compound  symmetry  system  functional  remark  result
pair of neutral Ar and Tl atoms in vacuum  -  lowest-energy electronic solution found, vs. two non-interacting atoms  scalar-relativistic PBE0  not checked against measurements; lacks spin-orbit coupling, which matters here  interaction energy (1.6 Å apart) 18.53 eV; interaction energy (1.8 Å apart) 9.251 eV; interaction energy (2 Å apart) 4.671 eV; interaction energy (2.2 Å apart) 2.358 eV; interaction energy (2.4 Å apart) 1.175 eV; interaction energy (2.6 Å apart) 0.570 eV
In0.25Ga0.75N (000-1) face covered with adsorbed hydrogen  -  reaction Mg(C5H5)2(g) + H* → MgC5H5* + C5H6(g) (exchange with a surface group; the molecule's C atom bonds to the surface group's H atom, and the rest of the molecule stays on the surface) at a surface N atom, 0.75 ML H coverage, 1.11 nm² surface cell  transition-state theory on ωB97M-V//r2SCAN+rVV10  not checked against measurements; a higher saddle may lie on the way; a lower path may exist; one random arrangement of the alloy  log10 of the rate constant of crossing the barrier in s⁻¹ (from the adsorbed state, 700 °C) -0.2; log10 of the rate constant of crossing the barrier in s⁻¹ (from the adsorbed state, 900 °C) 2.1; log10 of the rate constant of crossing the barrier in s⁻¹ (from the adsorbed state, 1100 °C) 3.8
a-InGaO (In:Ga = 1:1)  -  In atom (bonded to 6 O at 2.11 to 2.25 Å), undefected host, quenched structure no. 1  LAK on r2SCAN geometries  such values missed their lab check, which had only other elements; a learned potential made the glass  quadrupole coupling C_Q of ¹¹⁵In -140 MHz
monoclinic (P21/c) ZrO2 with Sm on 12.5% of the cation sites and compensating vacancies on 3.12% of the O sites  -  stress-free, one quasi-random Zr28Sm4O62 cell  r2SCAN+rVV10  not checked against measurements  Hill bulk modulus 175 GPa; Hill shear modulus 82 GPa
indium monoarsenide  P63mc  (11-20) prismatic stacking fault, displacement vector 1/2[1-101]  DFT (r2SCAN)  not checked against measurements  fault energy 344 mJ/m²
Si(111) with a single hydrogen atom chemisorbed on each first-layer silicon atom  -  etch step (*Si)GeHCl2 + HF(g) → *SiH + GeHCl2F(g) (HF breaking the last Ge-Si back bond), 1.15 nm² surface cell  transition-state theory on r2SCAN+rVV10  this method missed its lab check on barriers  log10 of the rate of crossing the barrier in s⁻¹ (from the gas at 1 Torr, per free site, 25 °C) -25.0; log10 of the rate of crossing the barrier in s⁻¹ (from the gas at 1 Torr, per free site, 250 °C) -13.1; log10 of the rate of crossing the barrier in s⁻¹ (from the gas at 1 Torr, per free site, 600 °C) -6.6; log10 of the rate constant of crossing the barrier in s⁻¹ (from the adsorbed state, 25 °C) -20.2; log10 of the rate constant of crossing the barrier in s⁻¹ (from the adsorbed state, 250 °C) -6.6; log10 of the rate constant of crossing the barrier in s⁻¹ (from the adsorbed state, 600 °C) 0.6
gaseous B(SiCl3)Cl2  -  name: dichloro(trichlorosilyl)borane  ωB97M-V without VV10//ωB97X-D3(BJ)  -  dipole moment 0.91 D
baddeleyite-type hafnium dioxide  -  Sn-C pair (Sn_Hf–C_O), charge +2, at a 3-fold site of O, C1 symmetry, local vibrational mode: the highest of 3  DFT (r2SCAN)  -  share of the mode's kinetic energy (on the defect's C) 0.77; share of the mode's kinetic energy (on an O 1.39 Å from the defect's C) 0.15; share of the mode's kinetic energy (on an O 1.45 Å from the defect's C) 0.04; share of the mode's kinetic energy (on an O 1.44 Å from the defect's C) 0.03
Ge(111) with a single chlorine atom chemisorbed on each first-layer germanium atom  -  etch step (*Ge)3GeCl + NH3(g) → (*Ge)3Ge(NH2) + HCl(g) (NH3 replacing Cl), 1.25 nm² surface cell  RPBE//r2SCAN+rVV10  r2SCAN+rVV10 missed its lab check on barriers; other bonds change too  activation barrier (from the adsorbed state) 1.03 eV; transition-state energy (relative to the separated reactants) 1.10 eV; reverse barrier (from an intermediate) 0.61 eV; overall barrier (largest rise from any state to a later one, desorption included) 1.15 eV
In-Ga-Zn oxide (amorphous, 10:1:1 metal atomic ratio)  -  O atom (bonded to 4 In; 3.78 Å from the defect) at an O vacancy (charge +2; the missing O was bonded to 4 In; nearest metals In at 2.1 Å, In at 2.3 Å, In at 2.7 Å, In at 2.9 Å and In at 3.2 Å)  LAK on r2SCAN geometries  such values missed their lab check; a learned potential made the glass  quadrupole coupling C_Q of ¹⁷O -2.44 MHz
pair of neutral Na and Mn atoms in vacuum  -  b = 0 trajectory on the lowest electronic state found, as a function of relative translational energy  scalar-relativistic LDA  not checked against measurements  distance of closest approach (at 1000 eV) 0.4127 Å; distance of closest approach (at 3000 eV) 0.2651 Å
copper interstitial in amorphous Si2N2O  -  +1 charge state, average over supercells  DFT (r2SCAN)  a learned potential made the glass; the guest binds to a flaw of the glass in some cells  Bader charge of Cu (at the start of migration) 0.62 e; net spin moment (at the start of migration) 0 μB; distance from Cu to its nearest atom (at the start of migration) 1.88 Å; strain energy of the glass (at the start of migration) 0.51 eV
the gas-phase dissociative ionization e⁻ + FeCpCl(CO) → FeCpCl + CO⁺ + 2 e⁻  -  -  B2GP-PLYP-D3(BJ)//ωB97X-D3(BJ)  not checked against measurements; a ground state's spin is unsure  thermochemical threshold energy at 0 K 14.34 eV
surface reaction NH3(ads) + O(ads) → NH2(ads) + OH(ads) on Al/Ni-terminated NiAl(110)  -  -  r2SCAN+rVV10//rev-vdW-DF2  not checked against measurements  reaction energy (each species adsorbed separately) 0.55 eV
zinc blende Si0.5Ge0.5  -  C replacing Si, alloy with ordered site occupancies, energetically preferred defect structure taken separately for each charge  hybrid DFT (HSE06)  the same atoms are lower as another defect; not checked against measurements  relaxation volume (charge 0) -23.1 Å³; slope of the formation energy with tensile biaxial strain in the (001) plane (charge 0) 158 meV/%; slope of the formation energy with tensile strain under uniaxial stress along [110] (charge 0) 76 meV/%
pair of neutral Te and Pt atoms in vacuum  -  lowest-energy electronic solution found, vs. two non-interacting atoms  scalar-relativistic r2SCAN  not checked against measurements; lacks spin-orbit coupling, which matters here  interaction energy (1.2 Å apart) 134.3 eV; interaction energy (1.3 Å apart) 85.26 eV; interaction energy (1.4 Å apart) 52.92 eV; interaction energy (1.5 Å apart) 32.02 eV; interaction energy (1.6 Å apart) 18.46 eV; interaction energy (1.8 Å apart) 4.000 eV
amorphous SiO2 surface with an OH density of 4.1 nm⁻²  -  bis(ethylcyclopentadienyl)ruthenium adsorbed on a full inhibitor layer of (diethylamino)trimethylsilane (bound by SiMe3(NEt2) + H* → SiC3H9* + C4H11N; 2.8 per nm²), less one molecule per cell,, 1.45 nm² supercell  rev-vdW-DF2//r2SCAN+rVV10  not checked against measurements; one patch of a glass that a learned potential made; the slab has a lower form  molecular adsorption energy (negative if bound) -0.75 eV
the reaction RhCl(CO)2* + O* → RhCl(CO)* + CO2* on Rh(211)  -  -  optB88-vdW//rev-vdW-DF2  the same calculation in rev-vdW-DF2 missed its lab check; the saddle is only one stage's, and another may be higher; DFT didn't follow the whole path  activation barrier from the separately adsorbed reactants 1.16 eV
a-InGaZnO4 (cooling rate 3 K/ps)  -  O atom (bonded to 2 In and 2 Ga; 3.16 Å from the defect) at an O vacancy holding one H (charge -1; as H on metal; the missing O was bonded to 1 In, 1 Ga and 2 Zn; nearest metals Zn at 1.6 Å, Zn at 1.9 Å, Ga at 2.2 Å, In at 2.6 Å and Ga at 3.0 Å)  DFT (r2SCAN)  not checked against measurements; a learned potential made the glass; metals trap two of the electrons, and in HSE06 such forms are almost never as stable as charge +1; without the cell's charged background, about 0.2 eV higher per unit of positive charge; with the core hole its sign may differ  initial-state O 1s binding-energy shift (relative to its element's mean in the defect-free film) -0.04 eV; initial-state O 1s binding-energy shift (relative to the same atom without the defect) 0.23 eV
gas-phase ion-pair formation e⁻ + W(iPr)Cl5 → W(iPr)Cl4⁺ + Cl⁻ + e⁻  -  -  ωB97M-V//ωB97X-D3(BJ)  not checked against measurements; a ground state's spin is unsure  thermochemical threshold energy at 0 K 6.33 eV
gas-phase silylation Rh(hfac)(CO)2 + Si2H6 → Rh(SiH3)(CO)2 + SiH3OC(CF3)(CHC(CF3)(O))  -  hfac: hexafluoroacetylacetonate  PBE0-D3(BJ)//ωB97X-D3(BJ)  not checked against measurements  transition-state enthalpy at 298 K (relative to the separated reactants, singlet path, step 1 of 2) 65.3 kJ/mol
unsupported 4-cation-layer ZrO2 (101) slab cleaved from the tetragonal P42/nmc phase  -  bare slab, Miller indices for a 3.6 × 3.6 × 5.2 Å cell  r2SCAN+rVV10  not checked against measurements  mean cation Bader charge in cation layer 1 (counted from the surface, mean of both faces) 2.67 e; mean cation Bader charge in cation layer 2 (counted from the surface, mean of both faces) 2.69 e
antipolar orthorhombic (Pbca) Hf0.5Zr0.5O2 with Ge on 6.25% of the cation sites  -  clamped to the polar phase's (001) plane at -3% biaxial strain, in its own lowest orientation, one quasi-random Hf15Zr15Ge2O64 cell  r2SCAN+rVV10  not checked against measurements  shortest edge of the pseudocubic cell 4.867 Å; middle edge of the pseudocubic cell 5.119 Å; longest edge of the pseudocubic cell 5.243 Å
reaction MoO2ClI(g) + e⁻ → MoO2I⁺(g) + Cl(g) + 2e⁻  -  -  CCSD(T)//ωB97X-D3(BJ)  not checked against measurements; some of this molecule's thresholds have a large triples correction  thermochemical threshold energy at 0 K 13.11 eV
the gas-phase dissociative ionization e⁻ + IrO2Br → IrO2 + Br⁺ + 2 e⁻  -  -  CCSD(T)//ωB97X-D3(BJ)  not checked against measurements; some of this molecule's thresholds have a large triples correction  thermochemical threshold energy at 0 K 14.66 eV
cubic BAs  F-43m  Ru on B's site  hybrid DFT (HSE06)  unreliable, as a larger cell changes the relaxation energy greatly  mean phonon energy (hole capture at charge 0) 32 meV
gaseous Sn(SMe)4  -  name: tetrakis(methanethiolato)tin  ωB97M-V without VV10//ωB97X-D3(BJ)  -  dipole moment 0.00 D
Cl at the Σ9 symmetric tilt GB in fcc Cu with boundary plane (221) and tilt axis [1-10]  -  Cu-site substitution, solute areal density 1.3 nm⁻²  PBEsol + Landauer transport  the same calculation in r2SCAN missed its lab check on pure metals' clean boundaries  specific resistance added to the clean boundary's 0.184 fΩ m²; specific resistance 0.429 fΩ m²; mean electron reflection probability 32.8 %; Landauer conductance per area 0.7655 ×10¹⁵ S/m²
coincidence interface of Al-terminated θ-CuAl2(001) with TiN(001)  -  near-coincidence 1:4 cell, rotated through 0°, TiN layer under 0.3% and 0.3% in-plane strain  RPBE  the same calculation in r2SCAN missed its lab check; an idealized interface  work of adhesion 1.25 J/m²; work of separation (each face keeping its interfacial atoms) 1.25 J/m²
the gas-phase dissociation GeMe3(NMe2) → GeMe3 + NMe2  -  -  r2SCAN-D4//ωB97X-D3(BJ)  not checked against measurements  bond dissociation energy at 0 K 2.94 eV
In-Ga-Zn oxide (amorphous, 4:1:1 metal atomic ratio)  -  O atom (bonded to 2 In and 1 Ga; 2.07 Å from the defect) at an O vacancy (charge +2; the missing O was bonded to 3 In and 1 Ga; nearest metals Ga at 2.1 Å, In at 2.5 Å, In at 2.5 Å, In at 2.6 Å and Zn at 2.8 Å)  HSE06 on r2SCAN geometries  such values missed their lab check; a learned potential made the glass  quadrupole coupling C_Q of ¹⁷O 4.18 MHz
bare W(110)  -  reaction C6H13S* + H2O → HexSH + OH* at a full inhibitor layer of hexanethiol (bound by HexSH → C6H13S* + ½ H2; 6.1 per nm²), 1.48 nm² cell  RPBE//r2SCAN+rVV10  r2SCAN+rVV10 missed its lab check on layers' densities and losses; the reference surface relaxed to a lower form  reaction energy (from the separated reactants to the adsorbed products) 1.38 eV; reaction energy (from the separated reactants to the separated products) -0.25 eV; desorption energy of the gaseous product -1.63 eV